| Compound | Space group | Theory | Remark | ΔE$_{f}$ [eV per atom] |
|---|---|---|---|---|
| tetragonal AgInO$_{6}$V$_{2}$ | P4/mmm | DFT (PBE) | doubtful: it includes the strain energy of another functional's geometry | -1.58 |
| orthorhombic PtSiW | Pnma | r2SCAN meta-GGA | doubtful: it includes the strain energy of another functional's geometry | -0.27 |